formula; case; method; remark; result
TiN(100) (clean surface); "reaction Mo(MeCp)(CO)2(NO) → O* + C8H7MoNO2* (Mo(MeCp)(CO)2(NO) = dicarbonyl(methylcyclopentadienyl)(nitrosyl)molybdenum) at a full inhibitor layer of aniline (bound by aniline → C6H6N* + ½ H2; 4.5 per nm²), less one molecule per cell,, at a gas pressure of 10 Pa, in a 1.78 nm² simulation cell"; transition-state theory on r2SCAN+rVV10; "not checked against measurements; from a constrained structure, not a true saddle; other bonds change too; the top may be a constrained point on the way into the layer; with estimated vibrations"; common logarithm of the rate coefficient for the reverse process (per second) at 250 °C -18.8
amorphous SiO2 with 4.1 OH per nm²; "reaction O-[C3H9Si]* + Mo(MeCp)(CO)2(NO) → O-Mo(CO)2(NO)* + [C3H9Si]MeCp (Mo(MeCp)(CO)2(NO) = dicarbonyl(methylcyclopentadienyl)(nitrosyl)molybdenum) at a full inhibitor layer of (dimethylamino)trimethylsilane (bound by SiMe3(NMe2) + H* → SiC3H9* + C2H7N; 2.8 per nm²), 1.45 nm² cell"; ωB97M-V//r2SCAN+rVV10; "not checked against measurements; from a constrained structure, not a true saddle; one patch of a glass that a learned potential made; the slab has a lower form"; "transition-state level, with the zero of energy at the separated reactants 3.53 eV; activation energy from the adsorbed state 4.21 eV"
bare amorphous HfO2 surface; "reaction Hf(NMe2)4 → Hf(NMe2)3* + NMe2* (Hf(NMe2)4 = tetrakis(dimethylamido)hafnium) at a full inhibitor layer of butanethiol (bound by BuSH → C4H9S* + H*; 0.8 per nm²), 1.19 nm² of surface per supercell"; r2SCAN+rVV10; "not checked against measurements; one patch of a glass that a learned potential made"; reaction energy to the adsorbed products, relative to the separated reactants -2.37 eV
bare Ru(0001); "reaction [C3H4F3S]* + Hf(NMe2)4 → NMe2* + [C3H4F3S]Hf(NMe2)3 (Hf(NMe2)4 = tetrakis(dimethylamido)hafnium) at a full inhibitor layer of CF3C2H4SH (bound by CF3C2H4SH → C3H4SF3* + ½ H2; 5.7 per nm²), less one molecule per cell,, 1.57 nm² cell"; rev-vdW-DF2//r2SCAN+rVV10; "not checked against measurements; a surface atom is drawn up, over an unknown barrier; from a constrained structure, not a true saddle; the reference layer relaxed to a lower form"; "transition-state level, with the zero of energy at the separated reactants 5.40 eV; activation energy from the adsorbed state 5.82 eV"